Calculated properties

CaTiN2 (Pmmn), (100) face, 9.0 Å thick
functional: DFT (PBEsol)
CBM depth below vacuum: 2.42 eV

Sr2Pt3PdAl4 (P-4m2), neutral Al vacancy (site 1 of 3), 30-atom supercell, referenced to the pure elements
functional: r2SCAN+D3(BJ)
E_f: 2.17 eV

TiVCl6 (C2/m), Mn substitutional on vanadium, on 1 of 4 sublattice sites
functional: r2SCAN meta-GGA
calculated maximum bandgap in the neighbourhood of the Fermi energy: 0.516 eV
calculated electronic gap between occupied and empty levels: 0.516 eV

Hf3Co2NiSi3 (P3m1), neutral Si self-interstitial, 36-atom supercell, referenced to the pure elements
functional: HSE06 hybrid DFT
remark: doubtful: it includes the strain energy of another functional's geometry
E_f: -0.98 eV

K2Ti2O5 (C2/m), (010) face, 7.5 Å thick
functional: r2SCAN meta-GGA
surface energy: 0.62 J/m^2

VGaO3 (P63/mmc), Ti substitutional on Ga, on 1 of 8 sublattice sites
functional: r2SCAN meta-GGA
total spin moment per cell: 17 Bohr magnetons
max. atomic spin moment ms: 1.838 Bohr magnetons

Ta4Ga2C (Pbam), (100) face, 3.6 Å thick
functional: DFT (PBEsol)
electronic density of states near the Fermi level (within about 0.2 eV): 1.255 states/eV per atom

Ba2SrCu3As3 (R32)
functional: DFT (PBEsol)
longitudinal wave velocity of the polycrystalline aggregate: 4.265 km/s
transverse acoustic velocity vT in polycrystalline form: 2.485 km/s
Debye temperature ΘD from the average sound velocity: 287.0 K

ordered Sc0.5In0.5N (P-4m2), neutral Sc vacancy, 32-atom supercell, referenced to the pure elements
functional: OFR2
remark: doubtful: it includes the strain energy of another functional's geometry
E_f: 9.76 eV

D024 TiPt3 (P63/mmc)
functional: r2SCAN-L
electronic density of states near the Fermi level (within about 0.4 eV): 0.578 states/eV per atom

LaW8C9 (R3m), far pair
functional: optB86b-vdW
electronic density of states near the Fermi level (within about 0.4 eV): 0.372 states/eV per atom

Ni5GaSe2 (I4/mmm)
functional: MS0
electronic density of states near the Fermi level (within about 0.2 eV): 0.479 states/eV per atom